Computed values

Compound	System	Method	Remark	Lower limit of log10 of the uptake rate on Mo(110) over that on Si3N4 (250 °C)	Lower limit of log10 of the uptake rate on Mo(110) over that on Si3N4 (400 °C)	Lower limit of log10 of the uptake rate on Mo(110) over that on Si3N4 (550 °C)	Upper limit of log10 of the uptake rate on Mo(110) over that on Si3N4 (250 °C)	Upper limit of log10 of the uptake rate on Mo(110) over that on Si3N4 (400 °C)	Upper limit of log10 of the uptake rate on Mo(110) over that on Si3N4 (550 °C)
bare Mo(110) versus amorphous Si3N4 with 4.3 NH2 and 4.3 NH per nm²	initial uptake of MoCl5 after the inhibitor methanesulfonic acid (100 Pa; a full layer wherever it stays), precursor at 10 Pa	transition-state theory on optB88-vdW//r2SCAN+rVV10 (no better than guessing on published processes)	r2SCAN+rVV10 missed its lab check on sticking probabilities; first steps on ideal surfaces, not a film's selectivity; one patch of a glass that a learned potential made; the limits are for a further step that takes 1 s or no time; the slab has a lower form; this approach missed its lab check on selectivity; uptake on Mo(110) is rough; uptake on Si3N4 is rough	0.7	-2.2	-4.0	12.7	10.1	8.4